{"formula": "clean Ru(0001)", "case": "reaction Ru(chd)(CO)3 → C9H7O3Ru* + H* (by C-H scission; Ru(chd)(CO)3 = tricarbonyl(1,3-cyclohexadiene)ruthenium) at a full inhibitor layer of acetic acid (bound by AcOH → C2H3O2* + ½ H2; 7.6 per nm²), 1.57 nm² supercell", "xc": "optB88-vdW//r²SCAN+rVV10", "remark": "not checked against measurements; a surface atom is drawn up, over an unknown barrier; from a constrained structure, not a true saddle; the inhibitors move aside, over an unknown barrier", "E_TS relative to the separated reactants [eV]": 5.13, "E_TS − E_IS, with the adsorbed state as initial state (IS) [eV]": 5.72, "transition-state energy difference between the inhibited and uninhibited surfaces (inhibited − uninhibited, each at its best site) [eV]": 7.27}
{"formula": "OH-terminated amorphous Al2O3 (7.2 OH nm⁻²)", "case": "reaction O-[C4H12NSi]* + MoO2Br2 → O-MoOBr2(O[C4H12NSi])* at a full inhibitor layer of bis(dimethylamino)dimethylsilane (bound by SiMe2(NMe2)2 + H* → SiC4H12N* + C2H7N; 1.8 per nm²), less one molecule per cell,, 1.11 nm² supercell", "xc": "HSE06-D3(BJ)//r²SCAN+rVV10", "remark": "not checked against measurements; an unconfirmed saddle; one patch of a glass that a learned potential made; other bonds change too; the slab has a lower form", "E_TS relative to the separated reactants [eV]": -0.13, "E_TS − E_IS, with the adsorbed state as initial state (IS) [eV]": 1.61}